DFT results

We ran r²SCAN on tetragonal GaScCu2S4 in I-4, no. 82 and found that its ΔEf is -1.02 eV atom⁻¹.
We ran r²SCAN on orthorhombic Ni4SrSi in Pmma, no. 51 and found that its ΔEf is -0.29 eV atom⁻¹.
When RuTeS in R-3 is calculated with r²SCAN+rVV10, the ΔEf is -0.43 eV atom⁻¹.
We ran r²SCAN+rVV10 on Au2VSb in C2/m and found that its ΔEf is 0.18 eV atom⁻¹.
We ran r²SCAN+rVV10 on monoclinic Sc2Mn2Se5 in Cm, no. 8 and found that its ΔEf is -1.49 eV atom⁻¹.
We ran r²SCAN on monoclinic TaZn2Y2N5 in Cm, no. 8 and found that its ΔEf is -1.16 eV atom⁻¹.
When PbIn2Se4 in Pnma is calculated with r²SCAN+rVV10, the ΔEf is -0.68 eV atom⁻¹.
We ran r²SCAN+rVV10 on monoclinic SnBi2Te5 in C2/m, no. 12 and found that its ΔEf is -0.21 eV atom⁻¹.
We ran r²SCAN on orthorhombic Hf2B in Cmcm, no. 63 and found that its ΔEf is -0.47 eV atom⁻¹.
When FeAlW2O6F6 in R3 is calculated with r²SCAN+U+rVV10, the ΔEf is -2.68 eV atom⁻¹.
When Sn3SbAs in C2/c is calculated with r²SCAN+rVV10, the ΔEf is -0.02 eV atom⁻¹.
We ran r²SCAN on LaRhAl4Si2 in R-3m and found that its ΔEf is -0.61 eV atom⁻¹.
We ran r²SCAN on InVMo2Se6 in P3m1 and found that its ΔEf is -0.70 eV atom⁻¹.
We ran r²SCAN+rVV10 on SO in C2221 and found that its ΔEf is -0.66 eV atom⁻¹.
When tetragonal Co8FeCaSi4 in I4/mcm, no. 140 is calculated with r²SCAN, the ΔEf is -0.31 eV atom⁻¹.
We ran r²SCAN+rVV10 on orthorhombic MoBi2O5 in Pca2_1, no. 29 and found that its ΔEf is -1.65 eV atom⁻¹.